Calculated properties

compound	space group	theory	result
Ba$_5$Ru$_2$O$_{10}$	P6$_3$/mmc, no. 194	r²SCAN	bulk modulus K 89 GPa
LaMnC	P4/nmm, no. 129	r²SCAN+rVV10	mean Bader atomic volume of lanthanum 29.1 Å^3; mean Bader atomic volume of manganese 9.4 Å^3; mean Bader atomic volume of carbon 13.8 Å^3